Computed values

crystal, system, theory, remark, result
the gas-phase dissociative electron attachment e⁻ + TeHPh → TePh⁻ + H, -, r²SCAN-D4//ωB97X-D3(BJ), not checked against measurements, thermodynamic threshold (T = 0 K) 0.50 eV
peroxide O-O bond arising from self-trapping of holes (net charge +2) in low-density InGaZnO₄ glass (ρ = 5.24 g·cm⁻³), "charge +2, as a peroxide ion, with O bonded to Ga at 1.92 Å, In at 2.14 Å, and O bonded to In at 2.11 Å", r2SCAN meta-GGA, a learned potential made the glass; the holes would rather be in the valence band, "r(O–O) 1.492 Å; highest defect-mode frequency in the harmonic, fixed-host approximation 861 cm-1; mean Bader atomic charge Q_B of the specified O atoms -0.68 e"